Computed values

Q: What does ωB97M-V/C-PCM//B3LYP-D4 give for the aqueous cleavage of the Si-O bond of SiH2(SiH3)-OH (a cluster model of silicon) by water (3 further explicit waters, in pure water, associative path) (remark: this method missed its lab check)?
A: The ΔG of the reactant complex vs. separated reactants (25 °C) is 17.4 kJ/mol, the relative Gibbs energy of the intermediate adduct (25 °C, separated reactants taken as zero) is 103.7 kJ/mol and the G(product complex) − G(separated reactants) at 25 °C is 16.4 kJ/mol.

Task: estimate the r2SCAN result for substitutional Mn on the Sc site at the Al₃Sc(111)/Ti(0001) coincidence interface (one solute atom per 0.87 nm², matched at 1:4 surface cells, rotated by 0°, Ti strained by -1.6% and -1.6%) (remark: not checked against measurements; an idealized interface, with no sites tried inside the Ti; the conductor would break within itself first).
Answer: E_FS^seg, bulk Al₃Sc substitutional site to Al₃Sc fracture surface (negative if bound) -0.54 eV

Task: estimate the RPBE//r²SCAN+rVV10 result for the etch step (*Si)2CF2 + F(g) → (*Si)CF3 + *Si• (F• breaking the C-Si back bond, from the C side; once the site has reacted with 1 F2; C in place of the reacting Si atom) on silicon (100)-(2×1) with a single fluorine on each dimer atom (1.18 nm² cell) (remark: not checked against measurements; its electronic state is in doubt).
Answer: E(product) − E(separated reactants) -2.43 eV

Q: What does PBEsol at r²SCAN's lattice give for a Sc_Si-Oᵢ pair in 4H-SiC in P6₃mc (4H polytype, charge -1, Cs symmetry, local vibrational mode: the highest of 3, an asymmetric C-O-Si stretch)?
A: The harmonic frequency is 1209 cm^-1.